1. Ir(C2H4)2Cp adsorbed on Ir(211) precovered with 4.4 CO per nm², slab area 1.82 × 10⁻¹⁴ cm² per cell: r2SCAN+rVV10//rev-vdW-DF2 (remark: the same calculation in rev-vdW-DF2 missed its lab check on clean surfaces) formation energy (against Ir(C2H4)2Cp(g)) -4.31 eV, ΔE_ads relative to the clean surface (positive = weaker adsorption) 1.31 eV